Task: estimate the DFT (r2SCAN) result for orthorhombic Hf₅Nb₃ [Pmmn].
Answer: volume 20.7 Å³/atom

Task: estimate the DFT (r2SCAN) result for rhombohedral CdK₂Na₂P₂ [R3̄m].
Answer: formation energy -0.43 eV/atom

Q: What does r2SCAN+rVV10 give for trigonal Bi₂Pt₃S₆ [P3̄m1]?
A: The magnetic moment is 0.00 μB/atom.

Q: What does DFT (r2SCAN) give for tetragonal Al₂MnSn [P4/nmm]?
A: The density is 5.22 g/cm³, the energy above competing phases is 60 meV/atom, the cohesive energy is 3.56 eV/atom and the states at Fermi level is 0.36 per eV per atom.

Q: What does r2SCAN+rVV10 give for GaSnO2 [C2/m]?
A: The density is 6.25 g/cm³, the energy above competing phases is 58 meV/atom, the cohesive energy is 4.70 eV/atom and the states at Fermi level is 0.08 per eV per atom.

As measured, Zr3N4 (cubic (c-Zr3N4), I-43d) has a density of 7.15 g/cm³.
Q: What does DFT (r2SCAN) give for hexagonal zirconium(IV) nitride (Zr₃N₄) [P6₃/m]?
A: The density is 4.59 g/cm³ and the cohesive energy is 6.82 eV/atom.

Task: estimate the PBEsol+DMFT at 600 K with U = 6.3 eV, J = 0.84 eV and a fixed double counting result for tetragonal Co₄Ni₇Zn [P4/mmm] (u: 6.3, j: 0.84, double counting: fixed, kelvin: 600).
Answer: magnetic ions' share of the states at the poorer edge of the gap by DMFT, taken as 0 if there is no gap or a wide band sets it 0.00 %

Q: What does G0W0 from r2SCAN give for alpha-boron oxide [P3₁21]?
A: The least direct gap by G0W0 from r2SCAN is 10.56 eV and the excess of the least direct gap over the band gap by G0W0 from r2SCAN is 0.26 eV.

Q: What does DFT (r2SCAN) give for Cs3SI [Pnma]?
A: The formation energy is -1.44 eV/atom.

Q: What does DFT (r2SCAN) give for TiW3Si2 [Fdd2]?
A: The density is 12.47 g/cm³, the energy above competing phases is 32 meV/atom, the cohesive energy is 6.66 eV/atom and the states at Fermi level is 0.46 per eV per atom.

Q: What does DFT (r2SCAN) give for the (1 0 0) facet of cubic AlFe₄GeO₈ [P2₁3]?
A: The work function is 4.29 eV.

Q: What does DFT (r2SCAN) give for tetragonal Nb₃O₁₀Ru [I4/mmm]?
A: The volume is 13.8 Å³/atom.

Q: What does DFT (r2SCAN) give for trigonal Hf₃Li₅Te₁₄Ti₄ [P3̄m1]?
A: The density is 6.25 g/cm³, the energy above competing phases is 11 meV/atom, the cohesive energy is 3.97 eV/atom and the states at Fermi level is 0.35 per eV per atom.

Q: What does r2SCAN+rVV10 give for monoclinic O₄SiSn₂ [P2/c]?
A: The formation energy is -2.08 eV/atom.

Q: What does r2SCAN+U give for rhombohedral Co₂FeO₆Os [R3]?
A: The shear modulus is 65 GPa and the Young's modulus is 175 GPa.

Q: What does HSE06+D3 give for orthorhombic Cu₂NiS₅W [Ibam]?
A: The formation energy is -0.38 eV/atom.